| Crystal | Symmetry | Theory | Energy of formation [eV/atom] |
|---|---|---|---|
| Ba3Si3F2 | Cmcm | DFT (r2SCAN) | -1.78 |
| Zr7Ga | C2/c | DFT (r2SCAN) | -0.12 |
| calcium nitride Ca3N | C2/m, #12 | DFT (r2SCAN) | -0.66 |
| La3Ru intermetallic | Pnma, #62 | DFT (r2SCAN) | -0.25 |
| Pd2CdIn2 intermetallic | P-3m1, #164 | DFT (PBEsol) | -0.45 |
| manganese zirconium iodide MnZr6I12 | R-3, #148 | r2SCAN+rVV10 | -1.01 |
| PdCl3 | Immm | r2SCAN+rVV10 | -0.62 |
| Na7S2Cl3 | P3m1 | r2SCAN+rVV10 | -1.64 |
| BaSbO3 | P-1 | DFT (r2SCAN) | -2.21 |
| HoAg2Tl | Fm-3m | DFT (PBEsol) | -0.28 |
| potassium magnesium chloride K2MgCl4 | I4/mmm, #139 | r2SCAN+rVV10 | -2.28 |
| potassium palladium hydride K2PdH2 | Fdd2, #43 | DFT (r2SCAN) | -0.28 |